Calculated properties

According to rev-vdW-DF2, a (210)-oriented surface of Mo-Al compound Mo₃Al in Pm-3n, No. 223 (outer planes as cut: Mo/AlMo4/Mo/Al at depths of 0.0/0.6/1.1/1.7 Å) (remark: not checked against measurements) has a specific surface energy (at mid-range chemical potentials) of 3.23 J/m2, a specific surface energy (Al-poor limit) of 3.19 J/m2 and a specific surface energy (Al-rich limit) of 3.27 J/m2. At the rev-vdW-DF2 level, Cl atom transfer from adsorbed SiHCl₃ to the Si-terminated NiSi₂(111) surface, leaving SiHCl₂* (remark: this method missed its lab check) shows an energy barrier for the surface reaction from the adsorbed initial state of 0.49 eV and a transition-state level on the energy profile, with the gas-phase reactant as zero of 0.10 eV. According to DFT-r2SCAN, polar orthorhombic (Pca21) ZrO2 with Y on 3.12% of the cation sites, Ga on 3.12% of the cation sites and compensating vacancies on 1.56% of the O sites (stress-free, one quasi-random Zr30YGaO63 cell, uniform polarization reversal with oxygen crossing the cation planes, through Pbcm) (remark: not checked against measurements) has an activation barrier for ferroelectric switching of 131.2 meV per formula unit, an energy offset of the reversed-polarization state from the starting state, without dopant migration of 3.0 meV per formula unit and a Ps along c (ΔP/2) of 69.2 μC cm⁻². According to binary-encounter-Bethe (BEB) theory on Hartree-Fock orbitals with an ωB97M-V threshold, gaseous Ta(NEt2) (name: (diethylamido)tantalum) (remark: not checked against measurements; its ionization threshold is unsure; Hartree-Fock's electronic state may differ from DFT's) has a total EI cross section (50 eV) of 18.5 Å², a total EI cross section (70 eV) of 19.1 Å², a total EI cross section (100 eV) of 18.3 Å², a total EI cross section (200 eV) of 14.2 Å², a total EI cross section (500 eV) of 8.24 Å² and a total EI cross section (1000 eV) of 4.97 Å². According to HSE06 ΔSCF, an O atom (bonded to 4 Al at 1.80 to 1.98 Å; 2.4 Å into the amorphous Al2O3 from the interface) in a stack of a-Al₂O₃/a-Si₃N₄ stack (remark: atoms' shifts narrowly missed their lab check; one small model of the interface) has an O 1s core-level shift with respect to the mean binding energy in the a-Al₂O₃ interior of 0.51 eV. According to r2SCAN+rVV10, an unsupported 4-cation-layer Hf₀.₅Zr₀.₅O₂ (110) slab cleaved from the centrosymmetric orthorhombic Pbcn phase (indexing cell: 5.0 × 5.7 × 5.2 Å, cation order: alternating Hf/Zr planes, adsorbates: none) (remark: not checked against measurements; the k-mesh can miss a band edge) has an electron affinity from the bulk CBM, averaged over both surfaces of 1.73 eV. According to CCSD(T)//PBE0-D3(BJ), the gas-phase reaction AuMe3(NCMe) → AuMe3 + MeCN (NCMe: acetonitrile) has a DH_298 (bond dissociation enthalpy) of 80.8 kJ mol⁻¹. According to r2SCAN on HSE06 geometries, a N–H defect pair (N(O)–Hᵢ) in zircon-type hafnium silicate (charge -1, spin 1/2, about C1 symmetry, nucleus: N with 1 H at 1.03 Å, 1 Si at 1.70 Å and 2 Hf at 2.18 to 2.28 Å, part of the defect, 3.86 Å from the atom with the most spin) (remark: this charge is never the stable one) has a ¹⁴N quadrupole coupling constant e²qQ/h of 2.36 MHz and a spin density integrated over the atom's Voronoi cell of 0.001 electrons. According to DFT-r2SCAN, an In atom (bonded to 5 O at 2.01 to 2.36 Å) in amorphous indium zinc oxide with an atomic In:Zn ratio of 1:1 (defect-free, melt-quenched sample 4) (remark: such values missed their lab check, which had only other elements; a learned potential made the glass) has a ¹¹⁵In quadrupole coupling C_Q (eQV_zz/h) of -411 MHz and an asymmetry parameter of the nuclear quadrupole interaction of 0.67. According to DFT-HSE06, H interstitial in amorphous In-Ga-Zn-O (In:Ga:Zn = 3:2:1) (174-atom supercell, sample 7) (remark: a learned potential made the glass; the activation energy is too high, to judge by measurements) has a minimax barrier for long-range diffusion starting at the lowest-energy site, charge state +1 of 1.41 eV. According to DFT-r2SCAN, an O atom (bonded to 4 In at 2.15 to 2.33 Å) in amorphous In-Zn oxide (In:Zn = 5:1) (defect-free, quenched sample 1) (remark: such values missed their lab check; a learned potential made the glass) has a ¹⁷O quadrupole coupling constant (C_Q) of -2.53 MHz and an asymmetry parameter of the nuclear quadrupole interaction of 0.57. According to DFT-r2SCAN, amorphous Y₂Si₂O₇ with one added Ru atom (q = +1, midgap Fermi level, mean over the most stable site in each supercell) (remark: not checked against measurements; a learned potential made the glass) has a dissolution energy relative to bulk Ru of 3.33 eV and a solution energy with a gas-phase Ru atom as reference of -2.94 eV.